DFT results

## the reaction cyclo[C(CH2CH3)CH2CH2CH2CH2CH]* → cyclo[C(CH2CH3)CH2CH2CH2CHCH]* + H* on Ru(0001)
harmonic transition-state theory on RPBE//rev-vdW-DF2 results
log10 of the reverse rate constant in s⁻¹ at 300 °C, per site at unit coverages: 8.2
log10 of the probability of reaction per surface impingement from the gas at 300 °C: -9.7

## amorphous In-Ga-Zn oxide (In:Ga:Zn = 2:3:1), Ga atom (neighbours O at 1.84, 1.86, 1.94 and 1.96 Å; nearest metal In at 2.99 Å; 2.01 Å from the defect) at an O vacancy (charge +1; the missing O was bonded to 1 In and 2 Ga; nearest metals Ga at 1.8 Å, Ga at 2.0 Å, In at 2.3 Å, Ga at 3.4 Å and Zn at 3.6 Å)
HSE06 on r2SCAN geometries results
remark: a learned potential made the glass; this form is never the stable one in HSE06
local s spin magnetization inside the PAW sphere: 0.010 electrons
p-orbital spin population in the atom's PAW sphere: 0.017 electrons
local d spin magnetization in the PAW sphere: 0.009 electrons

## α-Al2O3 [R-3c], vacancy of O next to a vacancy of O, in its lowest form at each charge
HSE06 hybrid DFT results
remark: the supercell may bias an open shell's anisotropy; not checked against measurements
CTL (+1/0) referenced to the valence band edge, cell volume changed hydrostatically by -1.5%: 4.257 eV
CTL (+1/0) referenced to the valence band edge, cell volume changed hydrostatically by +1.5%: 4.355 eV
CTL (+1/0) referenced to the valence band edge, -2% in-plane biaxial strain on (001): 4.153 eV
CTL (+1/0) referenced to the valence band edge, +2% in-plane biaxial strain on (001): 4.261 eV
ε(+1/0) − E_VBM for the lowest-energy orientation under [100] uniaxial stress at -1% strain: 4.276 eV
ε(+1/0) − E_VBM for the lowest-energy orientation under [100] uniaxial stress at +1% strain: 4.283 eV

## an O vacancy near the interface of monoclinic HfO2(001) on amorphous SiO2, 5.9 Å into the monoclinic HfO2 from interface 1, total charge +1, reaction: H in the O vacancy → the vacancy + H on a nearby anion
r2SCAN meta-GGA results
remark: one path at one site in one model; a doubtful saddle; no saddle lies above both ends; only H's modes are counted; not checked against measurements
zero-point vibrational energy (ZPVE) correction to the forward barrier height, with H: 0.043 eV
ΔE_ZPE‡ (forward, D): 0.030 eV
ZPE(transition state) − ZPE(final state) for hydrogen: 0.000 eV
zero-point correction to the reverse barrier with deuterium: 0.000 eV
reaction ZPE change, products minus reactants, with ¹H: 0.043 eV
zero-point energy contribution to ΔE of reaction, with deuterium: 0.030 eV

## crystalline InGaZnO4 (R3m) containing 4.9×10²⁰ cm⁻³ of substitutional Zr on 4% of the Ga positions, Ga and Zn on separate crystal planes, periodically arranged neutral dopants, cell fixed to the undoped r2SCAN one, spin-orbit interaction omitted
r2SCAN meta-GGA results
remark: the same calculation in HSE06 missed its lab check
computed Eg(charged) − Eg(neutral) for the undoped host with as many extra electrons in jellium: -0.001 eV
increase in the optical gap ΔEg,opt (undoped host, equal electron density in jellium): 0.795 eV
optical effective mass m*_opt of the dopant-free host with as many extra electrons and a uniform neutralizing background: 0.354 m0
bare plasma energy of the jellium-doped host at the same electron density: 1.38 eV

## gaseous ZrCl2, name: zirconium dichloride
ωB97M-V without VV10//ωB97X-D3(BJ) results
μ: 1.78 D

## Ga/Nb co-substituted Pca2₁ HfO2 (Ga on 12.5% of cation sites, Nb on 12.5% of cation sites), no applied stress, one quasirandom Hf24Ga4Nb4O64 supercell, single-domain homogeneous reversal by way of the T phase (P4_2/nmc)
r2SCAN+rVV10 results
remark: the tetragonal structure is distorted
anion switching displacement relative to the cations (mean): 0.417 Å
anion effective charge Z_eff averaged over its displacement: -1.94 e

## non-crystalline In–Ga–Zn oxide with [In]:[Ga]:[Zn] = 5:1:3, In atom (neighbours O at 2.00, 2.15, 2.19, 2.20 and 2.26 Å; nearest metal Zn at 2.92 Å; 2.2 Å from the defect) at an O vacancy (charge +1; the missing O was bonded to 3 In and 1 Zn; nearest metals Zn at 1.8 Å, In at 2.2 Å, In at 2.3 Å, In at 2.5 Å and In at 3.6 Å)
HSE06 on r2SCAN geometries results
remark: a learned potential made the glass; it may ionize in a larger cell; this form is never the stable one in HSE06
local s spin magnetization inside the PAW sphere: 0.025 electrons
p-orbital spin population in the atom's PAW sphere: 0.027 electrons
local d spin magnetization in the PAW sphere: 0.012 electrons

## binding of the H3SiO4⁻ anion to [Sn(H2O)5]²⁺ yielding [Sn(H3SiO4)(H2O)3]⁺ + 2 H2O in water, ligand, in any protonation state: silicate
ωB97M-V/SMD//B3LYP-D4 with 12 explicit outer waters results
remark: this method missed its lab check; the method's mean absolute error on like measurements is 1.8 log units
log stability constant (log₁₀ K) at 25 °C: 6.3
standard-state reaction Gibbs free energy (25 °C): -36.1 kJ/mol

## amorphous In2O3, O atom (bonded to 3 In; 2.71 Å from the defect) at interstitial H (charge -1; as a hydroxyl; nearest metals In at 2.7 Å, In at 2.7 Å, In at 2.8 Å, In at 3.0 Å and In at 3.1 Å)
r2SCAN meta-GGA results
remark: not checked against measurements; a learned potential made the glass; it may ionize in a larger cell; metals trap two of the electrons, and in HSE06 such forms are almost never as stable as charge +1; without the cell's charged background, about 0.2 eV higher per unit of positive charge; with the core hole its sign may differ
O 1s BE shift (initial state only) vs. mean O BE of the defect-free film: -0.57 eV
initial-state ΔBE(O 1s) vs. the same atom without the defect: 0.03 eV

## interstitial F in amorphous In-Ga oxide (In:Ga = 1:1), at a site where it rests at charge -1 as a fluoride ion, with F bonded to Ga at 1.82 Å, In at 2.42 Å, Fermi level at the conduction band minimum, against ½F2
HSE06 (relaxed in HSE06) results
remark: a learned potential made the glass; not checked against measurements; one site in one model; includes a lasting rearrangement of the glass
E_f (q = -1): -3.05 eV

## acetic acid molecule adsorbed on the bare (10-10) surface of AlN, coverage 1.08 per nm², reacted: split into C2H3O2 (on Al) and H (on N), 1 O-H bond opened
rev-vdW-DF2//r2SCAN+rVV10 results
remark: not checked against measurements; other products may be lower
reactive adsorption energy from the gas (negative if exothermic): -4.39 eV

## non-crystalline InGaZnO4 formed by cooling at 3 kelvin per picosecond, O atom (bonded to 1 In and 3 Ga; 2.39 Å from the defect) at an O vacancy (charge +2; the missing O was bonded to 2 In and 2 Ga; nearest metals Ga at 2.0 Å, Ga at 2.3 Å, In at 2.5 Å, In at 2.5 Å and Ga at 3.0 Å)
r2SCAN meta-GGA results
remark: not checked against measurements; a learned potential made the glass; without the cell's charged background, about 0.2 eV higher per unit of positive charge; with the core hole its sign may differ
O 1s BE shift (initial state only) vs. mean O BE of the defect-free film: 0.46 eV
initial-state ΔBE(O 1s) vs. the same atom without the defect: 0.14 eV

## F-doped silicon oxide (SiOF) with 7 at.% F (amorphous Si36F8O68 model), one Xe atom, passing through a ring of 11 Si and 11 O at one periodic cell's bottleneck, centred 2.09 Å from the nearest atom of the undisturbed structure, closest contact 2.99 Å between Xe of the gas and O of the glass
r2SCAN+rVV10 results
remark: not checked against measurements; the glass is a bond-switching model
gas permeation barrier, taken as the maximum insertion energy along the easiest path through the glass with respect to the free gas: 1.42 eV
Ea for diffusion (highest transition state on the easiest route through the glass vs. the most stable site): 1.66 eV
ΔZPE (permeation barrier): 0.01 eV

## molybdenum [No. 229], [01-1] step (for a miscut toward (111)) on the (211) surface, unreconstructed, monatomic step, from vicinal (322), terrace width 9.0 Å
r2SCAN+rVV10 on rescaled PBEsol geometries results
remark: rough, as it depends on the slab's thickness; such dipoles came out smaller than the few measured ones
step dipole moment per repeat unit (positive when it reduces the work function): 0.129 D

## gaseous La(iPr-fmd), name: (N,N'-diisopropylformamidinato)lanthanum
PBE0-D3(BJ)//ωB97X-D3(BJ) results
remark: a ground state's spin is unsure
singlet-to-triplet electronic energy change: 0.03 eV

## Ne–Cu pair (neutral atoms, isolated), different orbitals for different spins, lowest state found
scalar-relativistic r2SCAN results
spin-squared expectation value ⟨S²⟩ at 1 Å: 0.75
spin-squared expectation value ⟨S²⟩ at 1.1 Å: 0.76
spin-squared expectation value ⟨S²⟩ at 1.2 Å: 0.76
spin-squared expectation value ⟨S²⟩ at 1.3 Å: 0.76
spin-squared expectation value ⟨S²⟩ at 1.4 Å: 0.76
spin-squared expectation value ⟨S²⟩ at 1.5 Å: 0.75

## indium(III) arsenide [No. 186], (11-20) inversion domain boundary with the IDB* structure
LDA on r2SCAN geometries results
remark: not checked against measurements
planar fault energy: 187 mJ/m²

## noncentrosymmetric orthorhombic Pca2₁ polymorph of ZrO2, (001) film biaxially strained by -1%, P reversal in 32 f.u., lowest path found, path unconstrained
DFT (PBEsol) results
remark: not checked against measurements
activation barrier for ferroelectric switching: 28.5 meV per formula unit

## lacunar spinel Nb4GaS8, r2SCAN-relaxed structure
r2SCAN meta-GGA results
average carrier speed at the Fermi level: 1.69 ×10⁵ m/s

## SnP [I4mm], r2SCAN structure
PBEsol + Boltzmann transport with a constant mean free path results
remark: the same calculation in r2SCAN missed its lab check; so anisotropic that a polycrystal's value can lie far from the mean
295 K Hall concentration (unsigned, from the mean Hall coefficient): 2.09 ×10²² cm⁻³
Hall mobility per nm of mean free path at 295 K: 2.39 cm2/V·s

## alpha-beryllia, F-for-O substitution (F(O)), ground-state structure at each charge state q
HSE06 hybrid DFT results
remark: not checked against measurements
change in defect formation energy at -1.5% volumetric strain under hydrostatic deformation, charge state +1, Fermi level at the VBM: 44 meV
change in defect formation energy at +1.5% volumetric strain under hydrostatic deformation, charge state +1, Fermi level at the VBM: -46 meV
change in defect formation energy at -2% biaxial strain in the (001) plane for charge state +1, with the Fermi level at the VBM: 106 meV
change in defect formation energy at +2% biaxial strain in the (001) plane for charge state +1, with the Fermi level at the VBM: -17 meV
ΔE_form (-1% strain, uniaxial stress ∥ [100], q = +1, EF at VBM, most stable orientation): 15 meV
ΔE_form (+1% strain, uniaxial stress ∥ [100], q = +1, EF at VBM, most stable orientation): -1 meV

## initially adsorbate-free Al(111) slab with Cl added at an areal density of 4.8 nm⁻², recoil ejection of Cl from the surface, Cl knocked outward at 0° to the surface normal, no atom higher, 1 Cl-Al bond to the substrate, 0.83 nm² supercell at 0 K
r2SCAN molecular dynamics results
remark: not checked against measurements
estimated residual outward kinetic energy of Cl after escape, for a recoil energy of 6.594 eV: 0.47 eV
estimated residual outward kinetic energy of Cl after escape, for a recoil energy of 7.39 eV: 1.59 eV

## 4H-silicon carbide [No. 186], B-for-Si substitution (B(Si)), 4H polytype, charge 0, spin 1/2, on the hexagonal site of Si, about Cs symmetry, nucleus: C with 1 B at 1.66 Å and 3 Si at 1.90 to 1.92 Å, 3.14 Å from the atom with the most spin
HSE06 hybrid DFT results
principal ¹³C hyperfine coupling constant of smallest magnitude: 3.48 MHz
principal ¹³C hyperfine coupling constant of intermediate magnitude: 4.05 MHz
¹³C hyperfine principal value Azz (largest in magnitude): 15.1 MHz
part of the ¹³C hyperfine constant a_iso due to core-electron spin polarization: -3.85 MHz

## reaction iPr-amd* → CH3CH(CH3)NC(CH3)NC(CH3)CH3* + H* on Cu(111), iPr-amd: N,N'-diisopropylacetamidinate
harmonic transition-state theory on optB88-vdW//rev-vdW-DF2 results
remark: the same calculation in rev-vdW-DF2 missed its lab check on barriers
log10 k_fwd (s⁻¹) at 200 °C: 2.8
log10 k_fwd (s⁻¹) at 300 °C: 4.6
log10 k_fwd (s⁻¹) at 400 °C: 5.9
log10 of the reverse rate constant in s⁻¹ at 300 °C, per site at unit coverages: 10.2

## O vacancy with added 2 F near the interface of HfO2/SiO2 on Si0.75Ge0.25(001) strained to Si, in amorphous SiO2 on top of Si0.75Ge0.25(001), 0.1 Å away from their boundary, interface 1
r2SCAN meta-GGA results
remark: one site in one model; shallow levels aren't counted
stable charge from the valence band maximum to the conduction band minimum of Si0.75Ge0.25: 0.00 e

## YHCl2⁻(g) → YCl2(g) + H⁻(g)
ωB97M-V//ωB97X-D3(BJ) results
remark: not checked against measurements
E_diss at 0 K: 3.51 eV

## surface reaction BO(ads) → B(ads) + O(ads) on Rh(211)
rev-vdW-DF2 results
remark: this method missed its lab check
activation energy from the adsorbed reactant: 1.77 eV

## Be–B pair (neutral atoms, isolated), lowest of the calculated electronic states
scalar-relativistic r2SCAN results
E_HOMO at R = 1.2 Å: -5.44 eV
E_HOMO at R = 1.3 Å: -5.66 eV
E_HOMO at R = 1.4 Å: -5.49 eV
E_HOMO at R = 1.5 Å: -5.28 eV

## Al(CH3)Cp adsorbed on Al-terminated RuAl(100)
optB88-vdW//rev-vdW-DF2 results
remark: the same calculation in rev-vdW-DF2 missed its lab check
formation energy with Al(s), CH4(g) and H2(g) as reference states: 5.30 eV

## the (42-63) twin boundary in WC-type MoP
DFT (PBEsol) results
remark: not checked against measurements
work of separation, W_sep: 3.30 J/m^2

## α-cristobalite SiO2(101) with 4.9 F per nm², ligand transfer F* + GeCl4 → Cl* + GeFCl3, which hands Cl to a top Si atom (originally bonded to 3 O and 1 F), 1.63 nm² cell
rev-vdW-DF2//r2SCAN+rVV10 results
remark: not checked against measurements
ΔE_ads before reaction (negative if bound): -0.30 eV
energy change of reaction, separated reactants to products after desorption: 0.60 eV
energy change from the separated reactants to the products as adsorbed, desorption not included: 0.38 eV
energy change on desorption of the gaseous product: 0.22 eV